Calculated properties

Calculations on Mg2LaTaO6 (R-3) with MACE-MPA-0+D3(BJ) (machine-learned potential) yield an average volume per atom of 12.9 Å^3/atom.
With SCAN, we obtain for the (110) surface of Al3Sb2P (Cmc21) (12.5 Å film) an ionization potential (IP) of 5.36 eV.
With PET-OMat-S (machine-learned potential), we obtain for neutral Au on the Ge site (site 2 of 2) in K3AuGe4 (Pmmn, orthorhombic) (32-atom supercell, elemental reference states) a formation enthalpy of 0.84 eV.
With MACE-MPA-0+D3(BJ) (machine-learned potential), we obtain for neutral interstitial Ag in AgSbBr4 (P2/m, monoclinic) (24-atom supercell, elemental reference states) a formation enthalpy of 0.68 eV.
With PBE+D3(BJ), we obtain for In4Te2SeS (Pm, monoclinic) a lattice parameter along the a axis of 7.152 Å, a cell length b of 4.133 Å, a c of 8.709 Å, a calculated density of 5.535 g/cm³, an average nearest-neighbor distance of 2.704 Å and a β (conventional cell) of 105.8 degrees.
Calculations on Ga3AsSb2 (P3m1) with PBE yield a lattice parameter along the a axis of 4.292 Å and a c of 10.51 Å.
Calculations on Mg2CdZnS2O2 (Pm, monoclinic) with r2SCAN yield an E_form of -1.65 eV/atom.
With LDA, we obtain for substitutional Pb on the Al site in ordered Ga0.75Al0.25N (P-43m, cubic) (sublattice concentration 1/4) (remark: doubtful: it includes the strain energy of another functional's geometry) a substitution energy E_sub of 6.05 eV.
Calculations on the neutral Pd vacancy (8-fold site) in LaPd5 (P6/mmm, hexagonal) (36-site supercell, μ_Pd at the Pd-rich limit) with MACE-MPA-0 (machine-learned potential) yield a formation enthalpy of 1.30 eV.
In experiments on ZnS (zincblende, F-43m), the electron affinity is 3.9 eV. With vdW-DF2, we obtain for wurtzite ZnS(11-20) surface (P6_3mc, hexagonal) (film 3.8 angstroms in thickness) an electron affinity of 3.60 eV.
With PBEsol, we obtain for Cd6SeS5 (P31m, trigonal) a B_0 of 60 GPa.
Calculations on substitutional Sb on the S site in a sheet of ZrSSe (sublattice concentration 1/12) with PBEsol (remark: doubtful) yield a WF of 5.67 eV.